## Ru2Pt2NiAl5 [P4/mmm], (110) surface, 6.4 Å film
GGA-PBEsol results
workfunction: 4.83 eV

## Ba2MgPd4Sb3 [P-4m2, No. 115]
r2SCAN+SOC results
DOS near EF (about ±0.4 eV): 0.445 states/eV per atom

## AlLa12Lu2O4Y [Pmm2, No. 25]
HSE results
theoretical energy band gap: 0.00 eV

## Cu2HgSnTe4 [I-42m, No. 121], substitutional vanadium on the tin site, on 1 of 4 sublattice sites
r2SCAN+rVV10 results
remark: doubtful: the moment doesn't fit the electron count, so bands are partly filled on this k-mesh
total spin moment per cell: 1.832 μ_B
maximum site-projected spin moment: 2.077 μ_B